Computed values

The (110) surface of HfZrMoZn (F-43m) (4.7 Å film) was studied in r2SCAN, where its density of states within about 0.2 eV of the Fermi level equals 1.187 states/eV per atom.
Within TM, Al_Ge in FeB-type zirconium monogermanide (site fraction 1/16) (remark: doubtful: it includes the strain energy of another functional's geometry) is found to have a substitution energy of 0.63 eV.
Within SevenNet-0 (machine-learned potential), W2MoCrN4 (P-6m2) (remark: without LO-TO splitting) is found to have a top optical phonon of 683 cm-1.
Within SevenNet-l3i5 (machine-learned potential), Na_Sr (next to 12 Rh and 6 Zn) in Sr2Rh5Zn5 (Pmmm, No. 47) (site fraction 1/4) is found to have a substitution energy of 1.61 eV.